{"formula": "Pb2TiSiO6", "sg": "P4/mmm", "xc": "MACE-MPA-0 (machine-learned potential)", "remark": "without LO-TO splitting", "maximum zone-center phonon frequency (no LO-TO splitting) [1/cm]": 687}
{"formula": "Na2NiPbO4", "sg": "P2/m", "xc": "CHGNet 0.3.0 (machine-learned potential)", "remark": "without LO-TO splitting", "maximum zone-center phonon frequency (no LO-TO splitting) [1/cm]": 463}
{"formula": "Au3Cu4Si", "sg": "P4/mmm", "xc": "PET-OMat-S (machine-learned potential)", "remark": "without LO-TO splitting", "maximum zone-center phonon frequency (no LO-TO splitting) [1/cm]": 249}
{"formula": "InGaNSb", "sg": "P3m1", "xc": "SevenNet-0 (machine-learned potential)", "remark": "doubtful: it relaxed to a cell whose proportions differ from the given one's by over 8%; without LO-TO splitting", "maximum zone-center phonon frequency (no LO-TO splitting) [1/cm]": 387}